Calculated properties

Q: What does vdW-DF-C09 give for the (100) surface of Ag2HgGeSe4 in I-42m (11.8 Å film)?
A: The conduction band minimum below the vacuum level is 5.01 eV.

Task: estimate the N12 result for the (110) face of Pb4GeTe5 in No. 79 (21.3-Å-thick slab).
Answer: conduction band minimum below the vacuum level 3.19 eV

Q: What does r2SCAN give for a (010)-cut slab of TlCdSb (with a thickness of about 10 Å)?
A: The conduction band minimum below the vacuum level is 3.73 eV.

Q: What does HSEsol give for the (10-10) face of KRhSe2 in No. 164 (9.9-Å-thick slab)?
A: The conduction band minimum below the vacuum level is 3.49 eV.

Task: estimate the HISS result for the (100) face of Pb4CdS5 in No. 87 (9.2-Å-thick slab).
Answer: conduction band minimum below the vacuum level 3.10 eV

Q: What does v2-sregTM give for the (100) surface of ErSF in P4/nmm (3.7 Å film) (remark: not the ground state)?
A: The conduction band minimum below the vacuum level is 5.58 eV.

Q: What does r2SCAN give for the (0001) surface of AcAt3 in P63/m (7.4 Å film)?
A: The conduction band minimum below the vacuum level is 3.32 eV.

Task: estimate the HISS result for the (10-10) face of Pb2Sn2S3Se in No. 166 (4.8-Å-thick slab).
Answer: conduction band minimum below the vacuum level 4.00 eV

Task: estimate the SOGGA result for a freestanding sheet of In3Ga3STe5 in No. 8 (1-layer) (remark: doubtful).
Answer: conduction band minimum below the vacuum level 3.94 eV

Task: estimate the optPBE-vdW result for the (11-20) surface of KBrF6 in R-3m (11.5 Å film).
Answer: conduction band minimum below the vacuum level 4.54 eV

Q: What does HSE12s give for a freestanding sheet of As2O3 in No. 5 (3 ML)?
A: The conduction band minimum below the vacuum level is 1.82 eV.

Q: What does r2SCAN give for the (11-20) face of CdS in No. 160 (4.1-Å-thick slab)?
A: The conduction band minimum below the vacuum level is 3.69 eV.
Experimentally, CdS (P63mc) has an electron affinity of 4.5 eV (n-type).

Task: estimate the r2SCAN result for the (11-20) face of CdIn4As4Se in No. 160 (4.3-Å-thick slab).
Answer: conduction band minimum below the vacuum level 3.53 eV

Task: estimate the HSE06 result for the (100) surface of K2S3 in Cmc21 (3.6 Å film).
Answer: conduction band minimum below the vacuum level 2.62 eV

Task: estimate the N12-SX result for a (110)-cut slab of SrCaSn (t ≈ 11 Å, outermost Ca atoms replaced with Pb).
Answer: conduction band minimum below the vacuum level 3.20 eV

Q: What does HSEsol give for the (001) face of CuGaOS in No. 14 (5.9-Å-thick slab)?
A: The conduction band minimum below the vacuum level is 3.33 eV.